Calculated properties

| Compound | Symmetry | Case | Method | Remark | Result |
|---|---|---|---|---|---|
| In3GaTe2Se2 | P3m1, No. 156 | Cl(Se) defect (next to 3 Ga), substitution level 1/8 | DFT (LDA) | doubtful: the moment doesn't fit the electron count, so bands are partly filled on this k-mesh | net spin moment of the cell 0.554 μB; largest spin moment on one atom 0.084 μB |
| MgCr2O4 | I41/amd | Cl substituting for O, 1 in 16 | DFT-PBEsol | - | substitution energy 4.31 eV |
| CsCl-type cobalt monosilicide | - | (110) surface plane, film thickness 7.8 Å | vdW-DF | - | density of states within about 0.2 eV of the Fermi level 0.681 states/eV per atom; spin polarisation near the Fermi level 0.54 %; largest spin moment on one atom 0.229 μB |
| Cd3SeS2 | Imm2 | (100) surface, 8.4 Å film | DFT-PBEsol | - | electron affinity 4.34 eV |
| germanium disulphide (GeS2) | P4_2/nmc, No. 137 | isolated sheet, layer number N = 1 | PBE+D3(BJ) | - | theoretical smallest direct gap 1.649 eV |
| V2Al5 | P4/mbm, No. 127 | - | DFT-PBE | doubtful: it includes the strain energy of another functional's geometry | formation energy -0.21 eV per atom |
| Ti4Ni4GeSi3 | Pm, No. 6 | Ag(Ni) defect (site 1 of 4), with 12.5% silver | DFT-PBEsol | doubtful: the average over energy may be far from the value at the Fermi level itself, and can even change the other way | density of states within about 0.4 eV of the Fermi level 0.547 states/eV per atom |
| ordered Si0.5Ge0.375Sn0.125 | P3m1, No. 156 | V(Ge)^0 defect (next to 4 Ge), cell size N_atoms = 32 | DFT-PBEsol | - | density of states within about 0.4 eV of the Fermi level 0.173 states/eV per atom |
| Mg2ZnSiO5 | Cmme, No. 67 | - | SevenNet-l3i5 (machine-learned potential) | - | bulk modulus 143 GPa |
| Rb2PdC2 | P-3m1, No. 164 | (11-20) surface plane, film thickness 10.7 Å | DFT-PBEsol | - | ionization energy 2.43 eV |
| K5Sr2P3 | I4/mmm | - | MACE-MPA-0+D3(BJ) (machine-learned potential) | - | elastic constant C44 15.14 GPa; highest zone-centre vibration of the computed cell 219.9 cm⁻¹; Poisson's ratio (Hill average) 0.249; longitudinal speed of sound in a polycrystal 4.270 km/s; transverse speed of sound in a polycrystal 2.469 km/s; elastic Debye temperature 259.1 K |
| 3R-tungsten(IV) sulfide | R3m, No. 160 | isolated sheet, layer number N = 1 | r2SCAN+rVV10 | - | electron affinity 3.83 eV |
| RuIr | P-6m2, No. 187 | - | DFT (LDA) | - | density of states within about 0.4 eV of the Fermi level 0.952 states/eV per atom |
| bismuth antimonide (BiSb) | P2/m, No. 10 | (001) surface plane, film thickness 6.4 Å | PET-MAD-S 1.6 (machine-learned potential) | - | surface energy 0.16 J/m² |
| scheelite-type KO4I | - | V(I)^0 defect, cell size N_atoms = 24 | revPBE+D3(BJ) | doubtful: the moment doesn't fit the electron count, so bands are partly filled on this k-mesh | theoretical widest gap near the Fermi level 1.128 eV; theoretical gap between filled and empty levels 0.000 eV |
| PbCl2-type barium dichloride | - | (010) surface plane, film thickness 4.7 Å | PBE0@PBE | - | theoretical band gap 7.93 eV |